Calculations on the V(Sc)× defect in ScTiFe₄ (F4̄3m) (Sc-rich) with r²SCAN yield an energy of formation with atoms fixed at their unrelaxed positions of 4.23 eV and a Δμ_tot of -0.1 μB.

Calculations on the Li(Sr) defect in SrBiS₂F (P4/nmm) with r²SCAN+rVV10 with HSE06 band edges (remark: further charges may be stable; By its imaginary polar vibration the perfect crystal would distort at 0 K, and these numbers are for the undistorted form) yield an unpaired-spin count for q = 0 of 1 and an unpaired-spin count for q = -1 of 0.00.

Calculations on the F(S) defect in AsS₂ (P2₁) (site 2a at 0.32 0.51 0.44, in the growth that favours it most) with r²SCAN+rVV10 with HSE06 band edges (remark: further charges may be stable) yield a formation energy ΔEf with the Fermi level at the center of the bandgap of 1.11 eV.

With r²SCAN+U, we obtain for a (100)-oriented surface of TiTaO₄ (I4₁md) (top layer O, then TiTaO₂) a sphere-integrated magnetic moment of the topmost titanium atoms of 0.64 μB.

Calculations on the (102) surface of Cd4TeSe2S (I-42m) (ending in Cd4TeSe2S over Cd4TeSe2S) with r²SCAN+rVV10 yield a surface energy of 0.46 J m⁻².

Calculations on a neutral N vacancy in Ca4In2N (I41/amd) (N-rich) with r²SCAN yield an E_form of 3.08 eV.

With r²SCAN with HSE06 band edges, we obtain for the Zn(Li) defect in Li₂Mg₂(SO₄)₃ (Pbcn) (remark: further charges may be stable) a charge-state transition level (-1/+1) referenced to the VBM of 5.23 eV and a charge-state transition level (-1/+1) under the CBM of 2.53 eV.

Calculations on a random alloy of ScₓCa₁₋ₓS (x = 0.5) (Fm3̄m) with r²SCAN yield a formation energy of -2.23 eV per atom.